First-principles data

Ge-H scission by OH⁻ (aq., Ge(SiH3)F2-H cluster for SiGe), 3 further explicit waters, etchant at 1 mol/L, an alternative to the lowest path found, associative path by ωB97M-V/C-PCM//B3LYP-D4 (remark: this method missed its lab check; rough, as a constrained structure stands in for a saddle; ωB97M-V's barriers for Ge and SiGe are far above those from measured etch rates) -> Gibbs energy barrier at 25 °C (largest rise from the reactants or any minimum reached first) 125.8 kJ/mol
C-covered θ-CuAl2(001) surface with Al termination (atomic C adlayer), 1.46 nm² cell by rev-vdW-DF2 (remark: lies above a mixture of thinner and denser layers in rev-vdW-DF2) -> work function (2.7 per nm²) 4.09 eV, mean Bader charge per adsorbate (2.7 per nm²) -2.66 e
H2 adsorbed on Rh(211) precovered with 2.2 (Cp) per nm², 1.78 nm² cell by rev-vdW-DF2 (remark: the layer rearranges into a higher form than its reference, and a lower one may exist; it may split as it lands) -> shortest bond from adsorbate H to surface Rh 1.70 Å, H-H bond length within the adsorbate 0.92 Å
(101) surface of α-cristobalite SiO2 with a single-silanol density of 4.9 nm⁻², Cl atom (in AlCl; bonded to Al) of reacted AlCl (turned into AlClHO (with OH from the slab, on O and Si)), coverage 0.61 per nm² by r2SCAN+rVV10 (remark: other products may be lower) -> bond length Cl-Al 2.12 Å, height above the adsorbate-free surface's top heavy atom 1.8 Å
wurtzite indium nitride in P6_3mc, #186, substitutional F impurity at the N site, charge +2, no free-carrier scattering, 1e20 defects/cm³, averaged over directions by HSE06 (partly with r2SCAN force constants) + T-matrix and Boltzmann transport (remark: the same calculation in r2SCAN missed its lab check on dopants that give free carriers; the defect's scattering is probably a little low) -> lattice thermal conductivity at 300 K (free paths limited by boundaries to 20 nm) 9.35 W/(m K), lattice thermal conductivity at 300 K (free paths limited by boundaries to 100 nm) 18.6 W/(m K), lattice thermal conductivity at 300 K (free paths limited by boundaries to 1000 nm) 33.3 W/(m K)
amorphous WO3 surface bearing 4.1 OH groups per square nanometer, a model of the native oxide on W metal, reaction O-[C5H13O2Si]* + Hf(NMe2)4 → O-Hf(NMe2)3* + [C5H13O2Si]NMe2 (Hf(NMe2)4 = tetrakis(dimethylamido)hafnium) at a full inhibitor layer of trimethoxy(propyl)silane (bound by Si(nPr)(OMe)3 + H* → SiC5H13O2* + CH4O; 2.0 per nm²), 1.46 nm² cell by rev-vdW-DF2//r2SCAN+rVV10 (remark: not checked against measurements; one patch of a glass that a learned potential made) -> reaction energy (from the separated reactants to the separated products) -0.20 eV
InGaZnO4 (IGZO) in P2/m, #10, missing O atom, Ga and Zn ordered in rows, charge 0, on the O site with 2 Ga at 1.88 to 2.15 Å and 2 Zn at 1.97 Å, atom: Ga with 4 O at 1.95 to 2.19 Å, 1.6 Å from the defect by r2SCAN (remark: the vacancy's electrons may be shared out unevenly) -> Bader charge of Ga (ground state) 1.30 e, change in the Bader charge of Ga (from the perfect crystal) -0.63 e
protonolysis reaction MoO2Br2(g) + N2H4(g) → MoO2(NH2NH)Br(g) + HBr(g) by r2SCAN-D4//ωB97X-D3(BJ) (remark: the same calculation in ωB97M-V missed its lab check on activation energies) -> transition-state enthalpy at 298 K (relative to the separated reactants, singlet path, step 2 of 2) -14.3 kJ/mol
Hf(OiPr)4 adsorbed on β-Si3N4(0001) with 6.0 NH2 and 6.0 NH per nm², coverage 0.67 per nm², intact by HSE06-D3//r2SCAN+rVV10 (remark: not checked against measurements; counts from the monomer, though the vapour can be largely dimers) -> adsorption energy (negative if bound) -1.49 eV
substitutional Zn at the Al site 2.7 Å below the Al-terminated γ-TiAl(110) surface, indices of the four-atom cell by rev-vdW-DF2 (remark: this method missed its lab check on pure metals) -> substitution energy (Zn taken from solid Zn, Al returned to solid Al) 0.38 eV, segregation energy (from the like site 5.5 Å deep, negative if this site is favored) -0.01 eV
loss of OH from TiF3(OH) to give TiF3 in the gas phase by ωB97M-V//ωB97X-D3(BJ) (remark: not checked against measurements) -> bond dissociation energy at 0 K 4.43 eV
Cl/GaAs(110) with 1.5 Cl atoms nm⁻² adsorbed on the originally clean surface, 1.35 nm² cell by r2SCAN+rVV10 -> mean Bader charge before the modification (surface As bonded to 1 Cl of the added atoms) -0.63 e, mean Bader charge after the modification (surface As bonded to 1 Cl of the added atoms) -0.10 e, mean length of the intact back bonds to Ga before the modification (surface As bonded to 1 Cl of the added atoms) 2.435 Å, mean length of the intact back bonds to Ga after the modification (surface As bonded to 1 Cl of the added atoms) 2.488 Å
a single Ru adatom at a B step (with a triangular microfacet) of Pt(111) by transition-state theory on r2SCAN+rVV10 with PBEsol's prefactor (remark: this method missed its lab check on barriers; the slab's magnetism may be an artefact; the prefactor is assumed, and may be tenfold off) -> rate per path of descending the step by exchange (25 °C) 1.7e+07 s⁻¹, rate per path of descending the step by exchange (100 °C) 1.9e+08 s⁻¹, rate per path of descending the step by exchange (250 °C) 3e+09 s⁻¹, rate per path of descending the step by exchange (400 °C) 1.4e+10 s⁻¹
the gas-phase dissociative electron attachment e⁻ + Mn(O2CH)2 → Mn(O2CH) + O2CH⁻ by r2SCAN-D4//ωB97X-D3(BJ) (remark: not checked against measurements) -> thermochemical threshold energy at 0 K 1.35 eV
vacant O site near the junction of GeO2 with the (001) surface of Ge, 0.8 Å into the Ge from interface 2, at a site bonded to 2 Ge by HSE06 (remark: one site in one model; one charge is only metastable; not converged with the cell's size; this method missed its lab check; includes rebonding) -> vertical level above valence band of Ge (charge -2 to -1) 0.48 eV, relaxation energy after the vertical transition (charge -2 to -1) 0.47 eV, mass-weighted displacement ΔQ between the charge states (-1/-2) 8.3 amu^½ Å
SiH(CH3)2 adsorbed on W(110) by r2SCAN+rVV10//rev-vdW-DF2 (remark: the same calculation in rev-vdW-DF2 missed its lab check) -> formation energy (against CH4(g), SiH4(g) and H2(g)) -1.63 eV
amorphous Al2O3 with 7.2 OH per 100 Å² of surface, reaction butanal → C4H7O* + H* (as an enolate), 1.11 nm² cell by optB88-vdW//r2SCAN+rVV10 (remark: not checked against measurements; one patch of a glass that a learned potential made; the slab has a lower form) -> reaction energy (from the separated reactants to the adsorbed products, with the surface annealed) -0.36 eV
Pd (palladium) in Fm-3m, #225, N interstitial, under 1 bar of N2, if no compound forms by r2SCAN (remark: this method missed its lab check on heats of solution; run without spin, though r2SCAN would give the crystal moments) -> log10 of the solubility in N atoms per host atom (100 °C) -21.5, log10 of the solubility in N atoms per host atom (400 °C) -13.7, log10 of the solubility in N atoms per host atom (800 °C) -10.0
Si(100)-(2×1), with one Cl on each dimer atom, surface Si atom (bonded to Cl and Si, and to 2 F of the adsorbate; level with the adsorbate-free surface's top heavy atom) beside reacted NF3 (split into N (on Si) and 3 × F (on Si)), coverage 0.85 per nm² by r2SCAN+rVV10 (remark: other products may be lower) -> bond length Si-Cl 2.02 Å, bond length Si-Si 2.36 Å, bond length Si-F (to the adsorbate) 1.58 Å
S-substitutional I in freestanding ML 1T-SnS2 by r2SCAN+rVV10 + spin-orbit coupling (remark: depends on the cell's size; such values missed their lab check) -> transition level above valence band (0/-1) 2.11 eV, transition level below conduction band (0/-1) -0.15 eV, transition level relative to the vacuum level (0/-1) -5.01 eV
Co-doped m-ZrO2 (P21/c), 9.38 cat% Co, with 4.69% compensating O vacancies, stress-free, one quasi-random Zr29Co3O61 cell by r2SCAN (remark: not checked against measurements) -> energy relative to the polar Pca21 phase -48.9 meV per formula unit
gas-phase reaction Si(CH3)3(NHSi(CH3)3) + Si(OH)2(OSiH3)2 → Si(CH3)3(OSi(OH)(OSiH3)2) + Si(CH3)3(NH2), second reactant: a molecular model of a geminal silanol; surface modeled: silica by ωB97X-D3(BJ) -> reaction entropy at 298 K and 1 bar 7.2 J/(mol K), zero-point contribution to the reaction enthalpy 0.1 kJ/mol
Si2N2O in Cmc21, vacancy of N next to interstitial H, charge +1, spin 1/2, about C1 symmetry, nucleus: N with 3 Si at 1.69 to 1.74 Å, 1.69 Å from the atom with the most spin by PBEsol on HSE06 geometries (remark: this charge is never the stable one) -> isotropic ¹⁴N hyperfine coupling a 12.8 MHz, axial ¹⁴N hyperfine coupling b (A∥ = a + 2b) 4.50 MHz, quadrupole coupling eQVzz/h of ¹⁴N -1.62 MHz, net spin on the atom (in its Voronoi cell) 0.086 electrons
aqueous cleavage of the Si-N bond of Si(OH)3-NHSiH3 (a cluster model of silicon nitride) by NH2OH (by its O), 3 further explicit waters, etchant at 1 mol/L, associative path by LC-ωPBE-D3(BJ)/SMD//B3LYP-D4 (remark: this method missed its lab check; ωB97M-V's Si-N barriers are far below those from measured etch rates) -> Gibbs energy barrier at 25 °C (largest rise from the reactants or any minimum reached first) 79.0 kJ/mol, log10 of the Eyring rate per bond in s⁻¹ (25 °C, 1 mol/L of etchant) -1.0
vapor-phase ligand metathesis of Ni(CH2CHCH2)2 with Si2H6 giving NiH(CH2CHCH2) and CH2CHCH2SiH2SiH3 by r2SCAN-D4//ωB97X-D3(BJ) (remark: not checked against measurements) -> reaction enthalpy at 298 K 162.1 kJ/mol
aqueous oxidation of the Si-Si bond of SiH2(OH)-SiH2PH2 (a cluster model of phosphorus-doped silicon) by H2O2, 3 further explicit waters, etchant at 1 mol/L, multistep oxidation by r2SCAN-D4/SMD//B3LYP-D4 (remark: this method missed its lab check) -> Gibbs energy of the reactant complex relative to the separated reactants (25 °C) 19.2 kJ/mol, Gibbs energy of the first intermediate relative to the separated reactants (adduct, 25 °C) 63.1 kJ/mol, Gibbs energy of the second transition state relative to the separated reactants (2 H transfers, 25 °C) 67.8 kJ/mol, Gibbs energy of the second intermediate relative to the separated reactants (adduct, 25 °C) 42.2 kJ/mol, Gibbs energy of the third transition state relative to the separated reactants (Si-O forms, Si-Si breaks, O-O breaks and 3 H transfers, 25 °C) 49.5 kJ/mol, Gibbs energy of the product complex relative to the separated reactants (25 °C) -512.1 kJ/mol
neutral Cu atom interacting with a neutral Br atom in vacuum, lowest electronic state found, head-on collision, by centre-of-mass energy by scalar-relativistic r2SCAN (remark: not checked against measurements) -> distance of closest approach (at 1000 eV) 0.581 Å, distance of closest approach (at 3000 eV) 0.4042 Å
protonolysis reaction SiHCl3(g) + H2O2(g) → SiHCl2OOH(g) + HCl(g) by PW6B95-D3(BJ)//ωB97X-D3(BJ) -> reaction enthalpy at 298 K -2.0 kJ/mol
amorphous InGaZnO_x (In/Ga/Zn molar ratio 4/1/1), O atom (bonded to 2 In and 1 Ga; 2.63 Å from the defect) at interstitial H (charge -1; as H on metal; nearest metals Zn at 1.7 Å, In at 2.1 Å, Ga at 2.2 Å, In at 3.2 Å and In at 3.7 Å) by HSE06 on r2SCAN geometries (remark: such values missed their lab check; a learned potential made the glass; usually not the lowest form at this charge; includes a lasting rearrangement of the glass) -> quadrupole coupling C_Q of ¹⁷O 4.57 MHz
gas-phase ion-pair formation e⁻ + WCl5(OiPr) → WCl5⁻ + OiPr⁺ (rearranged) + e⁻ by ωB97M-V//ωB97X-D3(BJ) (remark: not checked against measurements; far from the other functionals) -> thermochemical threshold energy at 0 K 4.72 eV
gas-phase dissociative ionization e⁻ + SiPhF2 → SiF2⁺ + Ph + 2 e⁻ by PBE0-D3(BJ)//ωB97X-D3(BJ) (remark: not checked against measurements) -> thermochemical threshold energy at 0 K 12.93 eV
TiSi(210) surface reaction CH3C* → CH2C* + H* (Si-terminated slab, cell edges b < c < a) by optB88-vdW//rev-vdW-DF2 (remark: the same calculation in rev-vdW-DF2 missed its lab check) -> activation barrier from the adsorbed reactant 0.64 eV